Calculated properties

diamond cubic elemental silicon, Se_Si–Se_Si complex, total spin moment of 0 μB in the +2 charge state and 1 μB in the +1 charge state
functional: HISS
remark: such barriers missed their lab check, and real ones can be far lower
Marcus barrier for conduction-band electron capture by the +2 charge state: 1.41 eV

monoclinic hafnium(IV) oxide in P2_1/c, point defect Ta_i, charge 0, spin 1/2, about C1 symmetry, nucleus: Hf with 7 O at 2.04 to 2.26 Å, 3.78 Å from the atom with the most spin
functional: HSE06
remark: hardly checked against measurements for such a metal; the orbital term is left out, and may be large; the isotropic part lacks core polarization
hafnium-177 hyperfine interaction tensor eigenvalue closest to zero: 9.13 MHz
intermediate-magnitude principal value of the ¹⁷⁷Hf hyperfine tensor: 9.28 MHz
¹⁷⁷Hf principal hyperfine coupling constant (largest in magnitude): 10.2 MHz

gas-phase reaction Ta(vinyl)Cl4 → TaHCl4 + C2H2
functional: transition-state theory on ωB97M(2)//PBE0-D3(BJ)
remark: not checked against measurements; the saddle lies below the separated products
log10 k∞ (s⁻¹) at 200 °C: -5.2
log10 k∞ (s⁻¹) at 300 °C: -2.0
log10 k∞ (s⁻¹) at 400 °C: 0.4

the reaction cyclo[C(CH(CH3)2)CHCHC(CH3)(O)CHCH]* → cymene* + O* on Ru(10-15), cymene: p-cymene
functional: rev-vdW-DF2
remark: this method missed its lab check
ETS − EIS, with the adsorbed reactant as initial state: 0.20 eV